Calculated properties

At the LDA level, MgAl2GeN4 in I-42m shows a mean electron mass of 0.57 electron masses.
According to r2SCAN, GaGeSr₂ in #38 (using the Ca₂GaGe cell parameters) (remark: doubtful) has a resistivity at 300 K of 87.4 μΩ cm.
At the r2SCAN level, AlInLi₂S₃Se in #1 (biaxially strained by +1.6% in the (001) plane, cell otherwise fixed) shows a lowest optical phonon at the zone centre (negative if imaginary) of 91.02 cm⁻¹.
At the LDA level, Mn₂Pb₂Y in #139 (remark: not the ground state) shows an energy of formation of 0.27 eV per atom.
According to HSE06, Cu₅Si in #65 has a density of states within about 0.2 eV of the Fermi level of 0.229 states/eV per atom.
At the HSE06 level, Ta2WN3 in P-62c (on the lattice of Ta2NbN3) (remark: without LO-TO splitting) shows a top optical phonon of 684 cm⁻¹.
According to OFR2, Mo₂NiRu₃ in #156 ([112̄0], [11̄00] shear strain component = +0.75%) has a theoretical band gap of 0.00 eV.
According to PBEsol, Al₅As₂P₂Sb in #119 (remark: doubtful) has a mean electronic relative permittivity of 9.713 and a long-wavelength refractive index (mean over directions) of 3.116.
According to HSE06, AsCl₅Fr₂ in #107 (biaxially strained by -0.75% in the (001) plane) has a theoretical smallest direct gap of 4.342 eV.
According to PBEsol, Cu2CdSiSe2Te2 in Fmm2 has a volume of 24.5 Å³ per atom.
At the AM05 level, MnTa₂V₃ in #166 shows a density of states within about 0.2 eV of the Fermi level of 0.467 states/eV per atom.
At the PET-OMat-S (machine-learned potential) level, Ag₂GeTe₄Zn in #121 shows an elastic constant C44 of 21.96 GPa, a Poisson's ratio (Hill average) of 0.328, a longitudinal speed of sound in a polycrystal of 3.250 km/s, a transverse speed of sound in a polycrystal of 1.646 km/s and an elastic Debye temperature of 173.7 K.
At the r2SCAN level, WZn7 in Fm-3m shows an electron-phonon coupling constant λ of 0.261 and an electrons' mean free path at 300 K of 12.30 nm.
At the SevenNet-0 (machine-learned potential) level, LiFeBr4 in I-4 shows an energy of formation of -1.00 eV per atom.
At the PBEsol level, In₄NiRh₂ in #139 shows an energy of formation of -0.28 eV per atom.
At the HSE06 level, TiIr in Pm-3m shows a density of states within about 0.2 eV of the Fermi level of 1.464 states/eV per atom and an energy relative to the Cmmm structure of 208.4 meV/atom.
According to optB88-vdW, scheelite-type BaO₄W in #88 (biaxially strained by -3% in the (001) plane) has an energy relative to the unstrained cell of 11.90 meV/atom and a mean in-plane stress, positive in tension of -3.916 GPa.
At the revTPSS level, CaSnTe₂ in #123 (biaxially strained by -3% in the (001) plane) shows a volume of 30.3 Å³ per atom.
At the r2SCAN level, BeGeN2 in I-42d shows an energy of formation of -0.76 eV per atom.
At the rev-vdW-DF2 level, GeHfPt in #189 shows a density of states within about 0.2 eV of the Fermi level of 0.358 states/eV per atom and an energy relative to the F-43m structure of 134.0 meV/atom.
At the PBEsol level, GeSSc₄Se₂ in #10 shows an elastic Debye temperature of 426.3 K.
According to LDA, Al₃InNSb₃ in #160 (remark: without LO-TO splitting) has a top optical phonon of 684 cm⁻¹.
At the PBEsol level, AsGaS₄ in #82 shows a volume of 23.3 Å³ per atom.
At the PET-OMAD-S (machine-learned potential) level, AlAs₄Ga₂In in #25 (biaxially strained by +0.8% in the (001) plane) shows a lowest optical phonon at the zone centre (negative if imaginary) of 49.65 cm⁻¹.